{"formula": "InPd2Sr2", "sg": "C2/c", "case": "Pb-on-In substitution, 25% Pb substitution", "xc": "r2SCAN+rVV10", "mean density of states in a window of roughly ±0.4 eV centred on E_F [states/eV per atom]": 0.442}
{"formula": "ordered PbS0.25Se0.5Te0.25", "sg": "Pmm2", "case": "neutral missing Se atom (site 2 of 2), calculated in a cell of 32 atoms", "xc": "optB88-vdW", "calculated highest occupied to lowest unoccupied eigenvalue gap [eV]": 0.000}
{"formula": "Ge2Si", "sg": "C2/m", "case": "(100) face, slab thickness 5.9 Å, H-passivated", "xc": "DFT (PBE)", "E_vac − E_VBM [eV]": 4.54}
{"formula": "Zn3Cd3S5Se", "sg": "P3m1", "case": "neutral missing Zn atom (next to 3 S and 1 Se), 36-atom host supercell, chemical potentials taken from the elemental phases", "xc": "PBE+D3", "remark": "doubtful: it includes the strain energy of another functional's geometry", "formation energy [eV]": 3.87}